Calculated properties

* trigonal IrLiK2Cl6 (P-3m1, no. 164): r2SCAN+rVV10 (remark: has imaginary modes; without LO-TO splitting) top zone-centre optical mode 354 cm⁻¹
* NiS2O6F2 (P-3): r2SCAN+U+rVV10 (remark: without LO-TO splitting) top zone-centre optical mode 1241 cm⁻¹
* Cu2CdSiTe2Se2 (Fmm2): r2SCAN+rVV10 (remark: without LO-TO splitting) top zone-centre optical mode 382 cm⁻¹
* α-VO5S: r2SCAN+U+rVV10 (remark: without LO-TO splitting) top zone-centre optical mode 1161 cm⁻¹